{"compound": "Ba2Ca3Bi2O2", "space_group": "P-4m2", "method": "MS1", "m_h* (harmonic average over directions) [m_e]": 0.228}